Task: estimate the DFT (PBEsol) result for Cu2InAlTe4 in I-42m.
Answer: atomic volume 28 Å³/atom

Q: What does r2SCAN meta-GGA give for the (010) surface of HfMoN2 in Pnma (7.5 Å thick film)?
A: The N(E) within ~0.2 eV of E_F is 0.363 states/eV per atom.

Q: What does HSE12 give for the (100) surface of YPd3Au4 in I4/mmm (8.1 Å film)?
A: The E_vac − E_F is 4.5 eV.

Q: What does vdW-DF3-opt2 give for the (001) surface of WPd12 in Im-3 (7.3 Å thick film) (remark: doubtful: it includes the strain energy of another functional's geometry)?
A: The γ_surf is 2.0 J/m2.

Q: What does SG4 give for Re substituting for Mo (next to 8 W) in TaW3Mo4 in Pmmm (1 in 16) (remark: doubtful: it includes the strain energy of another functional's geometry)?
A: The substitutional energy is 0.0 eV.

Task: estimate the DFT (PBEsol) result for Mg2Cd2HgTe5 in Imm2.
Answer: atomic volume 34 Å³/atom

Q: What does HSE06 hybrid DFT give for an As dopant on a C site in Y2CSe in P6_3/mmc (substitution level 1/8) (remark: doubtful: it includes the strain energy of another functional's geometry)?
A: The substitutional energy is -1.8 eV.

Q: What does r2SCAN meta-GGA give for NbMo15 in Pm-3m?
A: The unit-cell parameter a is 6.316 Å.

Q: What does rev-vdW-DF2 give for the (11-20) surface of BaSrPt in P3m1 (4.4 Å film) (remark: doubtful: it includes the strain energy of another functional's geometry)?
A: The γ_surf is 0.6 J/m2.

Q: What does HISS give for Mg3RhGa2 in Immm?
A: The N(E) within ~0.2 eV of E_F is 0.335 states/eV per atom.

Q: What does r2SCAN meta-GGA give for the (11-20) surface of BaRh2Zn in R3m (10.9 Å thick film)?
A: The E_vac − E_F is 3.2 eV.

Task: estimate the HISS+SOC result for the (101) surface of ScTe4 in P4/mcc (9.7 Å thick film) (remark: doubtful: it includes the strain energy of another functional's geometry).
Answer: γ_surf 0.1 J/m2